Relaxed structures from a DFT study of an O vacancy near the interface of amorphous Y2O3 on amorphous SiO2

They can include metastable forms and reference structures, such as a clean host or a free molecule. Learned potentials proposed many of the starting structures, and made any amorphous part.

A periodic cell (O129Si35Y40, charge +2), relaxed in r2SCAN:
204
Lattice="11 0 0 0 11 0 0 0 24.2653" pbc="T T T"
Y 1.166 1.033 0.032
Si 1.156 5.895 0.206
O 6.919 7.628 0.264
Y 8.997 6.757 0.474
Y 7.288 9.712 0.46
Si 4.256 0.946 0.616
O 10.373 2.358 0.562
O 10.688 5.313 0.563
O 1.207 7.456 0.683
O 8.722 0.324 1
O 5.702 0.372 0.968
O 2.296 5.196 1.121
O 5.475 4.692 1.24
Y 5.187 6.822 1.158
O 9.045 8.632 1.525
O 7.932 3.141 1.73
O 3.762 8.422 1.725
O 3.291 1.597 1.768
O 0.813 0.079 1.891
Y 3.725 3.796 2.127
Y 10.073 4.034 2.343
O 8.559 5.939 2.411
O 6.69 9.598 2.524
Y 7.114 1.139 2.623
Y 2.074 7.05 2.819
Y 10.142 10.035 2.794
O 5.551 2.729 3.086
Y 6.899 4.513 3.234
O 5.846 6.549 3.309
Y 7.617 7.837 3.305
Y 1.869 1.089 3.474
O 0.454 2.832 3.57
O 3.298 5.223 3.708
O 0.679 8.582 3.695
Y 4.771 9.457 3.725
O 0.463 5.691 3.766
O 8.851 0.572 3.885
O 6.035 0.375 4.444
O 8.798 3.867 4.414
O 3.324 7.93 4.502
O 9.049 8.898 4.533
O 3.261 10.774 4.55
O 2.953 2.562 4.863
Y 10.369 7.176 4.911
Y 9.961 2.036 5.101
Y 1.671 4.348 5.06
Y 5.091 2.217 5.169
O 6.343 8.486 5.242
O 0.596 0.331 5.267
Y 4.556 6.248 5.257
O 5.993 4.342 5.382
Y 1.869 9.327 5.412
Y 7.618 10.418 5.465
O 8.95 6.375 6.371
O 8.156 1.924 6.485
O 0.495 2.968 6.541
Y 7.93 4.435 6.505
O 2.959 5.424 6.565
O 0.638 7.74 6.594
Y 2.156 1.385 6.716
O 4.344 1.494 7.144
Y 6.57 7.935 7.445
O 4.291 8.076 7.359
O 2.152 10.305 7.497
O 6.619 10.418 7.496
O 6.644 5.783 7.978
Y 2.39 7.011 7.974
Y 10.026 6.701 8.285
Y 0.044 9.967 8.312
Y 4.42 10.198 8.327
Y 7.682 1.134 8.428
O 8.957 8.838 8.374
O 9.1 4.42 8.502
Y 10.96 3.194 8.633
O 0.867 5.291 8.744
Y 4.341 2.85 8.824
O 9.927 1.095 8.914
O 2.172 2.165 8.912
O 0.599 8.086 9.159
O 6.573 2.853 9.399
O 5.971 8.622 9.521
Y 7.316 4.911 9.814
O 4.683 1.006 9.851
O 8.772 6.794 10.286
O 2.831 6.921 10.283
Y 7.905 8.986 10.345
O 3.299 9.653 10.273
O 0.747 10.607 10.301
O 7.828 0.152 10.51
O 3.716 4.054 10.719
Y 1.72 5.127 10.68
Y 2.62 0.728 10.761
O 0.27 3.294 10.934
Y 9.96 0.673 11.108
Y 4.625 7.997 11.116
Y 1.351 8.573 11.073
O 5.598 5.898 11.158
Y 6.233 1.524 11.442
O 0.121 6.434 11.601
Si 9.521 6.316 11.654
O 9.923 9.365 11.685
Si 4.798 4.645 11.811
O 8.896 4.802 11.757
O 8.38 2.229 12.083
O 5.815 3.502 12.236
O 0.954 1.337 12.434
O 6.447 9.022 12.394
O 4.19 0.881 12.474
Si 0.58 2.88 12.475
Si 8.838 3.556 12.837
O 3.011 8.445 12.772
O 8.938 7.242 12.884
O 1.759 3.928 12.97
O 3.889 5.253 13.122
Si 9.614 8.711 13.128
O 10.327 3.268 13.417
O 6.287 0.241 13.847
Si 6.951 9.701 13.763
Si 4.638 0.478 13.934
Si 2.539 4.969 13.919
O 0.042 8.421 13.86
O 8.595 9.748 13.854
O 8.014 4.186 14.058
Si 3.435 8.677 14.288
O 1.582 6.186 14.366
O 4.031 10.148 14.583
O 4.485 7.509 14.74
Si 0.955 7.609 14.926
O 4.184 1.689 14.967
O 6.814 6.316 15.191
O 6.582 8.943 15.156
O 2.182 8.558 15.311
O 2.79 4.143 15.414
Si 7.475 4.871 15.378
Si 5.869 7.561 15.563
O 6.35 3.863 15.935
Si 3.496 2.583 16.047
O 0.043 3.96 15.95
O 0.116 7.339 16.261
O 8.674 4.953 16.485
Si 1.497 3.883 16.579
O 2.032 2.342 16.712
O 9.155 2.344 16.884
Si 9.739 3.836 16.933
O 5.519 7.554 17.166
O 4.427 2.991 17.259
Si 6.03 3.118 17.305
O 6.734 1.652 17.458
O 9.138 8.512 17.492
Si 10.598 7.855 17.693
O 1.635 4.893 17.818
Si 8.284 1.55 17.997
O 4.233 9.777 17.969
O 8.896 0.082 18.146
O 6.814 9.627 18.087
Si 5.486 8.746 18.238
Si 8.376 9.586 18.423
O 10.295 4.03 18.451
O 0.514 8.93 18.492
O 6.458 3.991 18.594
O 10.577 6.548 18.621
Si 0.364 5.172 18.863
O 3.718 1.23 19.113
Si 3.654 10.613 19.197
O 8.297 2.313 19.438
O 5.344 8.321 19.806
Si 7.102 3.297 19.921
O 2.389 9.975 19.877
O 8.597 9.15 19.96
Si 0.994 9.159 20.027
O 0.901 5.151 20.359
Si 4.595 1.466 20.489
O 5.938 2.304 20.517
O 4.887 10.742 20.469
O 1.171 7.763 20.825
O 7.545 4.451 20.918
O 10.988 10.113 20.853
O 3.221 6.16 21.081
Si 5.27 9.175 21.206
Si 1.624 6.266 21.302
O 8.237 7.019 21.45
Si 8.213 8.63 21.422
O 3.602 1.923 21.619
O 5.787 6.256 21.744
Si 7.316 5.744 21.892
O 6.772 9.293 21.854
O 4.13 8.925 22.208
Si 4.289 5.917 22.282
Si 10.608 10.139 22.443
O 4.354 4.295 22.532
O 9.26 9.151 22.573
O 1.246 5.952 22.818
Si 3.575 2.927 22.918
O 10.183 0.603 23.001
O 7.975 1.947 23.325
O 0.902 9.817 23.299
O 7.746 5.265 23.353
O 2.158 2.893 23.571
O 3.905 6.714 23.603
O 4.695 2.298 23.969
Y 2.786 8.794 23.999
O 3.273 10.995 24.056
Si 9.229 1.436 24.163
Y 6.772 3.468 24.2

A periodic cell (O129Si35Y40, charge +2), relaxed in r2SCAN:
204
Lattice="11 0 0 0 11 0 0 0 24.2653" pbc="T T T"
Si 1.25 5.965 0.126
Y 9.076 6.701 0.438
Y 7.286 9.655 0.392
O 10.409 2.294 0.546
O 10.819 5.272 0.473
Si 4.282 0.916 0.586
O 1.202 7.486 0.726
O 6.958 7.545 0.671
O 8.723 0.27 0.935
O 5.71 0.307 0.95
O 2.457 5.304 1.011
Y 5.1 6.71 1.182
O 5.528 4.609 1.274
O 9.127 8.605 1.438
O 7.959 3.123 1.73
O 3.777 8.396 1.733
O 3.332 1.56 1.765
O 0.827 0.061 1.85
Y 3.743 3.749 2.078
Y 10.106 3.969 2.237
O 8.679 5.87 2.415
O 6.793 9.681 2.55
Y 7.115 1.105 2.577
Y 10.139 10.022 2.722
Y 2.063 7.039 2.812
O 5.557 2.709 3.122
Y 7.615 7.799 3.124
Y 6.936 4.468 3.26
O 5.876 6.493 3.339
Y 1.879 1.065 3.447
O 0.465 2.822 3.536
O 3.301 5.194 3.671
O 0.634 8.562 3.715
Y 4.78 9.46 3.683
O 8.883 0.559 3.817
O 0.482 5.672 3.755
O 6.02 0.37 4.429
O 8.759 3.825 4.522
O 3.32 7.921 4.503
O 9.006 8.829 4.475
O 3.246 10.731 4.521
O 2.937 2.524 4.889
Y 10.324 7.104 4.902
Y 9.979 2.006 5.092
Y 1.672 4.328 5.052
O 0.605 0.322 5.243
Y 5.068 2.179 5.202
Y 4.555 6.221 5.24
O 6.309 8.486 5.238
O 5.954 4.308 5.424
Y 1.844 9.308 5.429
Y 7.647 10.448 5.412
O 8.212 1.613 6.413
O 8.919 6.293 6.384
O 2.942 5.431 6.55
O 0.477 2.963 6.551
O 0.597 7.689 6.58
Y 2.108 1.37 6.739
Y 7.808 4.375 6.665
O 4.284 1.407 7.188
Y 6.549 8.049 7.449
O 4.23 8.127 7.356
O 2.067 10.28 7.51
O 6.545 10.423 7.457
O 6.736 5.94 8.007
Y 2.292 6.993 7.982
Y 9.933 6.692 8.337
Y 7.601 1.146 8.416
O 8.831 8.866 8.366
Y 10.986 10.03 8.384
Y 4.34 10.248 8.392
O 6.569 3.117 8.643
O 9.102 4.451 8.588
Y 10.952 3.212 8.67
Y 4.333 2.85 8.845
O 0.828 5.326 8.753
O 2.131 2.098 8.944
O 9.863 1.134 8.956
O 0.485 8.132 9.19
O 5.853 8.742 9.512
Y 7.238 4.88 9.877
O 4.764 1.1 9.979
O 8.616 6.821 10.31
O 2.723 7.017 10.274
Y 7.79 9.029 10.397
O 3.246 9.773 10.355
O 0.706 10.655 10.366
O 7.716 0.212 10.514
O 3.574 4.16 10.574
Y 1.606 5.216 10.75
Y 2.568 0.811 10.888
O 0.166 3.365 10.951
O 5.492 6.003 11.047
Y 9.888 0.735 11.143
Y 4.539 8.06 11.147
Y 1.268 8.615 11.139
Si 4.691 4.718 11.639
O 10.969 6.506 11.551
Y 6.17 1.379 11.715
O 5.83 3.563 11.659
Si 9.38 6.369 11.683
O 9.776 9.446 11.652
O 8.743 4.863 11.843
O 8.293 2.263 12.097
O 0.829 1.412 12.442
O 6.39 9.106 12.392
Si 0.48 2.968 12.51
O 4.109 1.005 12.721
O 3.009 8.347 12.799
Si 8.71 3.587 12.903
O 1.683 3.991 12.931
O 8.848 7.328 12.902
O 3.837 5.222 12.994
Si 9.537 8.796 13.117
O 10.217 3.352 13.447
O 0.029 8.547 13.724
Si 6.875 9.689 13.83
O 6.223 0.237 13.939
Si 2.49 5.036 13.907
O 8.523 9.804 13.879
O 7.758 4.056 14.096
O 1.481 6.315 14.081
Si 4.55 0.449 14.163
Si 3.421 8.541 14.339
O 4.078 9.98 14.546
Si 0.87 7.649 14.817
O 4.437 7.388 14.885
O 6.54 8.842 15.157
O 6.809 6.249 15.28
O 2.113 8.534 15.295
O 4.106 1.376 15.401
O 2.74 4.461 15.381
Si 7.379 4.762 15.496
Si 5.852 7.474 15.69
O 0.162 4.041 15.985
O 6.194 3.869 16.108
O 10.94 7.416 16.098
Si 1.693 3.953 16.52
O 8.684 4.792 16.462
O 1.991 2.382 16.762
Si 3.418 1.621 16.87
O 9.356 2.271 16.906
Si 9.87 3.797 16.939
O 5.631 7.518 17.309
O 6.867 1.641 17.411
Si 5.97 3.013 17.444
O 4.402 2.712 17.572
Si 10.568 7.864 17.612
O 9.059 8.433 17.591
O 4.16 9.585 17.798
O 1.758 4.888 17.853
Si 8.399 1.517 17.973
O 6.793 9.715 18.021
O 8.971 0.026 18.137
Si 5.486 8.812 18.291
O 0.498 8.98 18.334
Si 8.328 9.589 18.447
O 10.364 4.059 18.474
O 10.696 6.561 18.516
Si 3.457 10.891 18.465
O 6.477 3.875 18.723
Si 0.47 5.187 18.826
O 4.559 0.674 19.372
O 8.404 2.233 19.435
O 2.322 10.334 19.498
Si 1.109 9.305 19.807
O 5.446 8.625 19.909
Si 7.245 3.216 19.994
O 8.434 9.216 20.029
O 0.948 5.289 20.357
O 1.47 7.92 20.607
Si 5.011 1.221 20.81
O 6.16 2.354 20.83
O 0.042 10.092 20.762
O 7.847 4.387 20.909
O 3.35 6.131 21.011
Si 1.768 6.417 21.184
O 8.455 6.922 21.41
Si 5.412 9.304 21.401
O 3.735 1.89 21.546
Si 8.275 8.524 21.454
O 5.628 10.917 21.527
O 5.94 6.113 21.581
Si 7.483 5.672 21.808
Si 4.443 5.874 22.17
O 4.12 8.908 22.194
O 6.847 8.872 22.174
Si 10.677 10.102 22.343
O 9.376 9.08 22.545
O 4.431 4.277 22.563
Si 3.644 2.877 22.829
O 1.393 6.248 22.759
O 10.22 0.557 22.951
O 0.972 9.82 23.222
O 8.04 1.975 23.315
O 7.772 5.299 23.354
O 2.226 2.845 23.509
O 4.133 6.733 23.489
Y 2.814 8.773 23.928
O 4.729 2.265 23.959
Si 9.271 1.377 24.11
Y 6.787 3.466 24.12
O 3.284 10.956 24.062
Y 1.213 0.993 24.204

A periodic cell (O129Si35Y40, charge +1, net moment 1 μB), relaxed in r2SCAN:
204
Lattice="11 0 0 0 11 0 0 0 24.2653" pbc="T T T"
Y 1.213 1.022 0.009
Si 1.256 5.921 0.172
Si 4.314 0.945 0.54
O 10.835 5.249 0.54
Y 9.079 6.697 0.507
Y 7.331 9.659 0.452
O 10.441 2.309 0.62
O 6.96 7.529 0.562
O 1.179 7.464 0.725
O 5.776 0.403 0.87
O 8.729 0.303 1.004
O 2.552 5.331 0.967
Y 5.093 6.729 1.127
O 5.522 4.642 1.259
O 9.123 8.618 1.473
O 3.305 1.542 1.687
O 7.971 3.109 1.733
O 3.734 8.391 1.718
O 0.913 10.962 1.829
Y 3.794 3.724 2.163
Y 10.124 3.982 2.405
O 8.661 5.907 2.446
O 6.706 9.656 2.52
Y 7.126 1.069 2.651
Y 10.191 9.996 2.804
Y 2.09 7.012 2.86
O 5.578 2.687 3.108
Y 6.94 4.484 3.233
O 5.82 6.514 3.249
Y 7.582 7.8 3.171
Y 1.911 1.039 3.458
O 0.475 2.759 3.6
O 3.295 5.183 3.684
O 0.489 5.607 3.727
O 0.679 8.514 3.697
Y 4.811 9.428 3.798
O 8.873 0.514 3.894
O 8.842 3.829 4.402
O 9.038 8.788 4.426
O 6.081 0.331 4.494
O 3.326 7.894 4.503
O 3.285 10.718 4.571
O 3.019 2.523 4.829
Y 10.338 7.082 4.869
O 0.663 0.293 5.143
Y 1.693 4.277 5.061
Y 9.928 1.941 5.182
Y 5.191 2.18 5.234
O 6.341 8.38 5.237
O 6.001 4.369 5.334
Y 4.572 6.218 5.253
Y 1.841 9.287 5.42
Y 7.702 10.277 5.476
O 8.941 6.366 6.374
O 7.946 2.135 6.488
Y 7.905 4.428 6.509
O 0.642 7.624 6.545
O 0.501 2.907 6.556
O 2.975 5.373 6.552
Y 2.165 1.338 6.698
O 4.332 1.467 7.159
O 4.248 8.062 7.362
Y 6.553 7.904 7.474
O 2.069 10.284 7.495
O 6.556 10.353 7.481
O 6.604 5.738 7.994
Y 2.354 6.961 7.959
Y 7.724 1.059 8.349
Y 9.997 6.676 8.284
Y 10.929 9.996 8.3
O 8.846 8.722 8.411
Y 4.397 10.153 8.351
O 9.104 4.422 8.514
Y 10.969 3.173 8.661
O 0.88 5.259 8.77
O 2.156 2.129 8.918
Y 4.324 2.806 8.851
O 9.902 1.154 9.011
O 0.555 8.086 9.123
O 6.556 2.79 9.444
O 5.906 8.59 9.547
Y 7.306 4.857 9.814
O 4.628 0.964 9.879
O 8.736 6.75 10.31
O 2.802 6.906 10.28
O 3.253 9.624 10.32
O 0.693 10.593 10.316
Y 7.85 8.934 10.373
O 7.794 0.105 10.507
O 3.695 4.019 10.749
Y 1.715 5.108 10.711
Y 2.574 0.7 10.786
O 0.294 3.282 10.976
Y 1.311 8.552 11.043
Y 9.909 0.642 11.15
O 5.582 5.853 11.188
Y 4.58 7.954 11.15
Y 6.21 1.488 11.424
O 0.101 6.407 11.605
O 8.903 4.742 11.737
Si 9.502 6.269 11.659
O 9.871 9.315 11.687
Si 4.778 4.605 11.843
O 8.348 2.184 12.12
O 5.77 3.449 12.287
O 6.414 8.959 12.428
O 4.16 0.838 12.518
O 0.926 1.303 12.475
Si 0.571 2.85 12.517
Si 8.82 3.523 12.841
O 2.99 8.358 12.834
O 8.924 7.177 12.908
O 1.746 3.882 13.052
O 3.854 5.245 13.142
Si 9.588 8.656 13.13
O 10.3 3.234 13.443
O 0.036 8.382 13.831
Si 6.922 9.639 13.794
O 6.259 0.174 13.889
O 8.57 9.681 13.876
Si 4.612 0.425 13.973
O 7.992 4.213 14.023
Si 2.529 4.941 13.976
Si 3.396 8.615 14.354
O 1.542 6.131 14.459
O 3.991 10.095 14.624
O 4.442 7.462 14.872
O 4.184 1.628 15.038
Si 0.887 7.577 14.954
O 6.562 8.883 15.187
O 6.799 6.269 15.284
Si 7.473 4.821 15.384
O 2.121 8.505 15.364
O 2.847 4.116 15.472
Si 5.855 7.519 15.651
O 6.347 3.777 15.883
O 0.112 3.919 15.964
Si 3.555 2.541 16.139
O 10.918 7.38 16.225
O 8.705 4.846 16.461
Si 1.556 3.878 16.624
O 2.095 2.348 16.828
O 9.267 2.253 16.889
Si 9.798 3.765 16.928
Si 6.118 3.078 17.299
O 5.571 7.535 17.266
O 6.823 1.621 17.449
O 4.51 2.913 17.354
Si 10.398 7.803 17.689
O 8.883 8.367 17.664
O 1.658 4.928 17.835
Si 8.361 1.49 17.998
O 6.694 9.777 17.997
O 8.921 0 18.161
Si 5.495 8.739 18.328
O 4.025 9.422 18.354
O 6.689 4.031 18.472
O 10.354 3.979 18.452
O 0.258 8.931 18.454
Si 8.218 9.591 18.494
O 10.515 6.491 18.597
Si 0.372 5.168 18.867
O 4.158 0.789 19.429
O 8.385 2.263 19.43
Si 3.488 10.321 19.603
O 1.916 10.348 19.686
Si 7.285 3.381 19.848
O 5.822 8.433 19.902
Si 0.785 9.234 19.948
O 8.314 9.299 20.1
O 0.922 5.229 20.364
O 6.005 2.655 20.505
Si 5.012 1.41 20.677
O 1.248 7.862 20.697
O 7.882 4.528 20.78
O 10.722 10.002 20.879
O 3.288 6.249 20.959
O 5.986 0.14 21.076
Si 5.602 9.547 21.094
O 3.97 9.648 21.064
Si 1.692 6.378 21.227
O 8.355 7.022 21.48
Si 8.155 8.609 21.543
O 3.859 1.975 21.636
O 5.895 6.075 21.572
Si 7.45 5.699 21.82
Si 4.377 6.02 22.147
O 6.674 9.007 22.213
Si 10.545 10.112 22.487
O 4.231 4.471 22.654
O 9.172 9.169 22.709
O 1.385 6.138 22.784
Si 3.613 2.985 22.889
O 10.215 0.592 23.045
O 0.909 9.781 23.226
O 8.071 1.993 23.323
O 7.784 5.252 23.319
O 4.142 7.148 23.285
O 2.162 2.848 23.459
O 4.705 2.381 23.996
O 3.384 10.944 23.953
Y 2.707 8.807 24.11
Si 9.267 1.432 24.206
Y 6.825 3.448 24.213

A periodic cell (O129Si35Y40, charge +1, net moment 1 μB), relaxed in r2SCAN:
204
Lattice="11 0 0 0 11 0 0 0 24.2653" pbc="T T T"
Y 1.171 1.01 0.002
Si 1.206 5.893 0.184
Y 9.042 6.71 0.443
Y 7.28 9.667 0.426
O 10.752 5.273 0.547
Si 4.253 0.913 0.599
O 10.368 2.328 0.55
O 6.929 7.562 0.57
O 1.218 7.448 0.681
O 5.675 0.3 0.979
O 8.702 0.293 0.979
O 2.383 5.23 1.085
O 5.483 4.612 1.235
Y 5.1 6.723 1.154
O 9.109 8.607 1.448
O 7.924 3.104 1.693
O 3.777 8.407 1.716
O 3.299 1.568 1.765
O 0.79 0.086 1.886
Y 3.726 3.748 2.109
Y 10.068 3.985 2.304
O 8.618 5.881 2.384
Y 7.109 1.097 2.612
O 6.788 9.669 2.568
Y 2.07 7.055 2.811
Y 10.127 10.008 2.758
O 5.549 2.693 3.092
Y 6.91 4.466 3.204
Y 7.604 7.781 3.158
O 5.849 6.488 3.286
Y 1.862 1.067 3.465
O 0.458 2.823 3.566
O 3.304 5.199 3.686
O 0.688 8.592 3.702
Y 4.772 9.446 3.671
O 0.486 5.694 3.764
O 8.854 0.543 3.905
O 8.801 3.841 4.389
O 9.022 8.816 4.45
O 6.026 0.361 4.461
O 3.337 7.919 4.487
O 3.266 10.747 4.511
O 2.95 2.541 4.867
Y 10.37 7.164 4.9
Y 1.676 4.341 5.045
Y 9.956 2.028 5.101
Y 5.092 2.202 5.17
Y 4.572 6.226 5.215
O 6.311 8.422 5.221
O 0.612 0.33 5.295
O 6 4.323 5.373
Y 1.889 9.319 5.416
Y 7.595 10.307 5.396
O 8.996 6.346 6.38
O 8.196 2.037 6.538
O 0.492 2.978 6.542
Y 7.937 4.426 6.494
O 2.964 5.426 6.551
O 0.639 7.758 6.602
Y 2.145 1.395 6.721
O 4.341 1.489 7.158
Y 6.502 7.932 7.445
O 4.261 8.104 7.375
O 2.164 10.317 7.511
O 6.626 10.405 7.46
O 6.629 5.787 7.97
Y 2.381 7.004 7.97
Y 10.022 6.71 8.291
Y 0.053 9.969 8.323
Y 4.402 10.218 8.343
Y 7.677 1.128 8.406
O 8.977 8.86 8.382
O 9.097 4.445 8.526
Y 10.942 3.205 8.63
O 0.867 5.296 8.744
Y 4.332 2.857 8.828
O 9.923 1.1 8.92
O 2.16 2.176 8.922
O 0.606 8.094 9.176
O 6.564 2.851 9.401
O 5.95 8.642 9.525
Y 7.306 4.915 9.807
O 4.665 1.015 9.862
O 8.75 6.81 10.287
O 2.825 6.931 10.294
Y 7.895 9.002 10.332
O 3.288 9.668 10.309
O 0.738 10.615 10.323
O 7.812 0.17 10.504
O 3.701 4.066 10.721
Y 1.708 5.139 10.686
Y 2.604 0.747 10.78
O 0.252 3.313 10.939
Y 9.944 0.688 11.111
Y 4.619 8.01 11.14
Y 1.352 8.579 11.093
O 5.586 5.908 11.159
Y 6.219 1.533 11.45
O 0.099 6.441 11.597
Si 9.499 6.328 11.653
O 9.888 9.384 11.682
Si 4.779 4.66 11.816
O 8.87 4.814 11.755
O 8.358 2.244 12.101
O 5.789 3.512 12.242
O 0.93 1.364 12.445
O 6.433 9.032 12.401
O 4.171 0.898 12.484
Si 0.555 2.909 12.484
O 3.028 8.408 12.816
Si 8.807 3.58 12.85
O 8.92 7.254 12.884
O 1.734 3.959 12.98
O 3.862 5.283 13.117
Si 9.589 8.726 13.126
O 10.3 3.297 13.423
O 0.03 8.437 13.834
Si 6.925 9.704 13.781
O 6.262 0.249 13.852
Si 4.612 0.49 13.947
Si 2.518 5 13.932
O 8.572 9.755 13.863
O 7.982 4.228 14.059
Si 3.422 8.672 14.342
O 1.553 6.209 14.394
O 4.003 10.159 14.585
O 4.452 7.524 14.874
Si 0.911 7.638 14.942
O 4.147 1.703 14.972
O 6.796 6.345 15.24
O 6.557 8.957 15.171
O 2.134 8.587 15.327
O 2.788 4.174 15.419
Si 7.442 4.89 15.399
Si 5.863 7.589 15.667
O 6.304 3.879 15.924
O 0.036 4.008 15.944
Si 3.482 2.596 16.07
O 0.022 7.401 16.251
O 8.652 4.94 16.494
Si 1.488 3.936 16.579
O 2.009 2.392 16.727
O 9.189 2.337 16.873
Si 9.737 3.84 16.933
O 4.419 2.978 17.281
Si 6.028 3.122 17.305
O 5.605 7.595 17.277
O 6.758 1.669 17.402
O 9.064 8.51 17.597
Si 10.543 7.881 17.718
O 1.626 4.95 17.812
O 4.133 9.692 17.825
Si 8.292 1.55 17.978
O 8.916 0.087 18.14
O 6.761 9.762 18.064
Si 5.44 8.861 18.291
O 10.307 4.032 18.446
O 0.501 8.931 18.488
Si 8.3 9.636 18.472
O 6.5 4.008 18.564
O 10.547 6.554 18.618
Si 3.161 10.781 18.554
Si 0.352 5.194 18.864
O 4.067 0.996 19.155
O 8.288 2.296 19.419
O 2.416 10.031 19.806
Si 7.11 3.303 19.911
O 5.377 8.543 19.875
Si 1.056 9.181 20.004
O 8.446 9.252 20.037
O 0.89 5.17 20.359
Si 4.756 1.316 20.59
O 5.912 2.45 20.56
O 1.261 7.774 20.791
O 7.68 4.445 20.869
O 10.995 10.068 20.852
O 3.255 6.082 21.033
O 5.446 10.951 21.072
Si 1.671 6.271 21.273
Si 5.305 9.347 21.315
O 8.317 6.984 21.41
O 3.608 1.912 21.547
Si 8.191 8.593 21.471
O 5.835 6.175 21.643
Si 7.374 5.718 21.827
O 6.766 9.055 22.109
Si 4.345 5.871 22.218
O 4.083 8.96 22.191
Si 10.616 10.098 22.436
O 4.394 4.264 22.56
O 9.287 9.097 22.593
O 1.296 5.983 22.8
Si 3.599 2.872 22.857
O 10.181 0.566 22.993
O 7.987 1.934 23.305
O 7.739 5.285 23.329
O 0.908 9.798 23.301
O 3.982 6.711 23.521
O 2.195 2.858 23.559
O 4.712 2.235 23.933
Y 2.805 8.783 23.944
Si 9.226 1.404 24.146
Y 6.761 3.45 24.133
O 3.247 10.969 24.067
